Simulation summary

formula  space group  system  method  remark  result
2H-MoSe2  P63/mmc  Pb substituting for Mo (PbMo)  r²SCAN+rVV10 with HSE06 band edges  a further charge may be stable  lowest stable charge -2 e
the aqueous cleavage of the Si-Si bond of SiH2(OH)-SiH3 (a cluster model of silicon) by F⁻ with NH4⁺  -  3 further explicit waters, etchant at 1 mol/L, its parts already together, associative path  LC-ωPBE-D3(BJ)/SMD//B3LYP-D4  this method missed its lab check; in ωB97M-V/SMD it lies below a neighboring minimum, so is no barrier from that side  Gibbs energy of the third transition state relative to the separated reactants (H transfer, 25 °C) 62.3 kJ/mol
CH4 adsorbed on F-terminated Si(111), with one F on each top Si atom  -  coverage 0.87 per nm², intact  r²SCAN+rVV10  an idealized termination  deformation energy of the surface 0.00 eV; deformation energy of the adsorbate 0.00 eV; interaction energy of the deformed adsorbate and surface -0.09 eV; nonlocal dispersion term of the adsorption energy -0.07 eV; zero-point energy change on adsorption 0.02 eV; highest harmonic wavenumber of the adsorbate 3148 cm-1
Si–O bond cleavage in Si(OSiH3)(OH)F-OSiH3 (a cluster model of SiO2) by aqueous F⁻ in the presence of NH4⁺  -  3 further explicit waters, etchant at 1 mol/L, its parts already together, associative path  ωB97M-V/SMD//B3LYP-D4  this method missed its lab check  electronic energy of the product complex relative to the separated reactants -69.2 kJ/mol
surface reaction CF2C(O)CC(CF)O* → CC(O)CC(CF2)O* + F* over η2-CuAl(001) (Al/Cu termination, b < c < a setting)  -  -  harmonic transition-state theory on optB88-vdW//rev-vdW-DF2  the same calculation in rev-vdW-DF2 missed its lab check on barriers; no saddle, as the path falls straight to the products  log10 of the forward rate constant in s⁻¹ (200 °C) 12.3; log10 of the forward rate constant in s⁻¹ (300 °C) 12.3; log10 of the forward rate constant in s⁻¹ (400 °C) 12.3; log10 of the backward rate constant in s⁻¹ (300 °C, per site at unit coverages) -9.4
3R-MoS2  -  Mg interstitial defect (Mg_i), with the pure elements as reservoirs  DFT-HSE06  a lower state may be missing; not checked against measurements  formation energy with Fermi level in mid gap -0.14 eV
amorphous HfO2/amorphous InGaZnO4 heterostructure  -  O atom (bonded to 1 H at 0.97 Å, 1 Ga at 1.94 Å, 1 Zn at 2.06 Å and 1 In at 2.29 Å; bonded to the added H; 5.5 Å into the amorphous InGaZnO4 from the interface) at an O vacancy with added 2 H (charge +2; 5.1 Å into the amorphous InGaZnO4 from the interface) in a stack  PBEsol ΔSCF on HSE06 geometries  atoms' shifts narrowly missed their lab check; one small model of the interface; includes a wider rearrangement of the stack; the passivant doesn't stay bonded at the defect  core-level O 1s binding-energy shift (relative to the same atom without the defect) 2.36 eV; initial-state part of the O 1s shift (relative to the same atom without the defect) 1.82 eV; final-state (screening) part of the O 1s shift (relative to the same atom without the defect) 0.54 eV
c-BN  -  C–C defect pair (CB–CN), charge +1, spin 1/2, about Cs symmetry, nucleus: N with 1 C at 1.52 Å and 3 B at 1.58 to 1.60 Å, 2.43 Å from the atom with the most spin  DFT-HSE06  -  principal ¹⁴N hyperfine value (smallest in size) 0.49 MHz; principal ¹⁴N hyperfine value (middle in size) 0.60 MHz; principal ¹⁴N hyperfine value (largest in size) 6.48 MHz; core-polarization part of the isotropic ¹⁴N hyperfine coupling -1.92 MHz